Calculated properties

At the r²SCAN level, an interstitial Zn atom in organosilicate glass (SiCOH) with a single methyl group per Si (net charge +2, Fermi energy at midgap, cell average over ground-state sites) (remark: not checked against measurements; the glass is a bond-switching model) shows a solution energy (against bulk Zn) of 3.83 eV and a solution energy (against a free Zn atom) of 2.36 eV.
At the RPBE//rev-vdW-DF2 level, Al(C2H5)3* dissociation into Al(C2H5)2* and C2H5* on the Al/Sc-terminated Al3Sc(111) surface shows an activation barrier from the adsorbed reactant of 0.24 eV and an energy of the transition state relative to the gas-phase reactant of 0.19 eV.
At the GGA-PBEsol level, N on Se's site next to Ta on W's site in 2H-WSe2 (space group P63/mmc) (2H polytype, at the measured lattice, charge -1, Cs symmetry, local vibrational mode: the 3rd highest of 4) shows a harmonic wavenumber of 553 cm-1.
According to r²SCAN, a neutral titanium vacancy in hexagonal titanium diboride (space group P6/mmm) (remark: not checked against measurements; may not be converged with the cell's size) has a formation energy (against bulk Ti) of 5.19 eV.